DFT results

trigonal Mo₂CrRuN₄ [P3m1, trigonal], P3m1 order with 9% unlike pairs | r²SCAN | atomic volume 10 Å³ per atom